Si₃H₈(ad) → SiH₃SiH₂SiH₂(ad) + H(ad) on Ni/Si-terminated NiSi(111) precovered with CH₂CHCH₂ at 1.7 × 10¹⁴ cm⁻², slab area 1.16 × 10⁻¹⁴ cm² per cell; rev-vdW-DF2 (remark: this method missed its lab check on clean surfaces' barriers; the saddle has no imaginary mode on a rigid slab; the saddle is mainly another motion than the bond's breaking; it binds differently on the clean surface); difference in gas-referenced transition-state energy between the covered and clean surfaces (covered − clean) 0.11 eV
perovskite CaTiO₃ with 1 K for Ca and 1 Nb for Ti per 8 formula units, single stress-free SQS cell, P1, axes a_pc ≤ b_pc ≤ c_pc; DFT (PBEsol) (remark: not checked against measurements; the perovskite cell's tilts and polarity may come from its cation order; the cell is polar, so this may be a frozen ferroelectric's response; includes local shifts around the defects); ionic polarisation (point-charge model, formal valences) 14.0 μC/cm²